Calculated properties

AlAsO₄ (space group Cmmm, orthorhombic) / PBEsol / wavenumber of the lowest-lying optical phonon at the Brillouin zone centre (negative if imaginary): 165.8 cm-1 / ⟨ε∞⟩: 4.105 / average κL at 300 K: 47.91 W m-1 K-1 / average κL at 300 K (isotopically pure): 48.01 W m-1 K-1 / static refractive index n(0) averaged over directions: 2.026 [lab value: AlAsO4 (trigonal, P3121): refractive index 1.596 (at 589.6 nm)]
MgYCo₄ (space group F4̄3m, cubic) / PBEsol / wavenumber of the lowest-lying optical phonon at the Brillouin zone centre (negative if imaginary): 143.4 cm-1
SiGe₄C (space group P3m1, trigonal), +2.25% uniaxial strain along [1-100] / PET-MAD-S 1.6 (machine-learned potential) / wavenumber of the lowest-lying optical phonon at the Brillouin zone centre (negative if imaginary): 67.04 cm-1
AlB2-type ZrB₂ / PBEsol / wavenumber of the lowest-lying optical phonon at the Brillouin zone centre (negative if imaginary): 461.1 cm-1 / basal-plane ρe-ph at 300 K: 4.497 μΩ·cm / phonon resistivity ρph parallel to c at T = 300 K: 5.615 μΩ·cm / λe-ph: 0.114 / electronic mean free path ℓ at 300 K: 50.46 nm [lab value: resistivity 9.2 μΩ cm (AlB2 type, 293 K), resistivity 9.2 μΩ cm (298 K)]
Tl₂GaAl₂N₅ (space group I4̄m2, tetragonal) / PET-OMAD-S+D3(BJ) (machine-learned potential) / wavenumber of the lowest-lying optical phonon at the Brillouin zone centre (negative if imaginary): 49.81 cm-1
CdZn₃STe₃ (space group R3m, rhombohedral) / r2SCAN / wavenumber of the lowest-lying optical phonon at the Brillouin zone centre (negative if imaginary): 49.85 cm-1
SrMgO2 (space group R-3m) / PBEsol / wavenumber of the lowest-lying optical phonon at the Brillouin zone centre (negative if imaginary): 153.3 cm-1
In₂Ga₅P₃Sb₄ (space group R3m, rhombohedral) / PET-OMat-S (machine-learned potential) / wavenumber of the lowest-lying optical phonon at the Brillouin zone centre (negative if imaginary): 27.25 cm-1
Mg₃Pt₂Au (space group P4/mmm, tetragonal), -0.75% biaxial strain in the (110) plane / PET-OMAD-S (machine-learned potential) / wavenumber of the lowest-lying optical phonon at the Brillouin zone centre (negative if imaginary): 60.72 cm-1
Sn₂Si₇C (space group R3m, rhombohedral), -0.75% biaxial strain in the (0001) plane / PBEsol / wavenumber of the lowest-lying optical phonon at the Brillouin zone centre (negative if imaginary): 45.56 cm-1
LiMgLaPd₂ (space group I4̄m2, tetragonal) / HSE06 / wavenumber of the lowest-lying optical phonon at the Brillouin zone centre (negative if imaginary): 80.86 cm-1
Ti₂SiGe (space group P2/m, monoclinic) / PET-OMAD-S (machine-learned potential) / wavenumber of the lowest-lying optical phonon at the Brillouin zone centre (negative if imaginary): 127.4 cm-1
HfSn₃S₃Se₅ (space group P3m1, trigonal), +1.5% uniaxial strain along [11-20] / SevenNet-0+D3(BJ) (machine-learned potential) / wavenumber of the lowest-lying optical phonon at the Brillouin zone centre (negative if imaginary): 12.37 cm-1
MgCu₂Cd (space group Fm3̄m, cubic) / PET-OMAD-S (machine-learned potential) / wavenumber of the lowest-lying optical phonon at the Brillouin zone centre (negative if imaginary): 105.2 cm-1
Cd₃InAlS₆ (space group R3m, rhombohedral), on the lattice of Zn3InAlS6 / PET-OMat-S+D3(BJ) (machine-learned potential) / wavenumber of the lowest-lying optical phonon at the Brillouin zone centre (negative if imaginary): -37.38 cm-1
hexagonal close-packed Ir, +2.4% biaxial strain in the (11-20) plane / optB88-vdW / wavenumber of the lowest-lying optical phonon at the Brillouin zone centre (negative if imaginary): 98.68 cm-1
Cu₄TiS₄ (space group I4̄2m, tetragonal) / PBEsol / wavenumber of the lowest-lying optical phonon at the Brillouin zone centre (negative if imaginary): 80.95 cm-1 / average κL at 300 K: 4.962 W m-1 K-1 / κ_lat ⊥ c at 300 K: 5.373 W m-1 K-1 / lattice thermal conductivity parallel to c (300 K): 4.139 W m-1 K-1 / average κL at 300 K (isotopically pure): 5.003 W m-1 K-1
TiNbZn2 (space group P4/mmm) / HSE12 / wavenumber of the lowest-lying optical phonon at the Brillouin zone centre (negative if imaginary): 166.0 cm-1
Mn₂RuC₆N₆ (space group P3̄1m, trigonal) / MACE-MPA-0 (machine-learned potential) (remark: not the ground state) / wavenumber of the lowest-lying optical phonon at the Brillouin zone centre (negative if imaginary): 125.2 cm-1
LiLaSTe (space group P3m1) / MACE-MPA-0 (machine-learned potential) / wavenumber of the lowest-lying optical phonon at the Brillouin zone centre (negative if imaginary): 75.61 cm-1
LaGaSe₂ (space group P2₁, monoclinic), +3% biaxial strain in the (001) plane / r2SCAN / wavenumber of the lowest-lying optical phonon at the Brillouin zone centre (negative if imaginary): 62.90 cm-1
CaNi₃Al₂ (space group P6/mmm, hexagonal), at 8 GPa / SevenNet-l3i5 (machine-learned potential) / wavenumber of the lowest-lying optical phonon at the Brillouin zone centre (negative if imaginary): 32.85 cm-1
Cs₃As (space group Fm3̄m, cubic) / AM05 / wavenumber of the lowest-lying optical phonon at the Brillouin zone centre (negative if imaginary): 40.84 cm-1
MgCdHgTe₃ (space group Imm2, orthorhombic) / PBEsol / wavenumber of the lowest-lying optical phonon at the Brillouin zone centre (negative if imaginary): 25.90 cm-1